Calculated properties

According to r2SCAN+rVV10, a surface O atom (bonded to 2 Al, and to Si of the adsorbate; 0.1 Å above the adsorbate-free surface's top heavy atom; one of 2 alike) beside the adsorbed product of the step O-H* + O-Si(SiCl3)Cl2* → (O)2Si(SiCl3)Cl* + HCl (earlier: Si2Cl6 binds at O-H and loses Cl as HCl; SiCl3 = trichlorosilyl) on hydroxylated α-Al2O3(0001), with 15.3 bridging OH per nm² (coverage 0.73 per nm²) (remark: the product may have lower forms) has a shortest O–Al bond length of 1.82 angstrom, a largest bond length d(O–Al) of 2.06 angstrom and a surface–adsorbate O–Si bond length of 1.61 angstrom.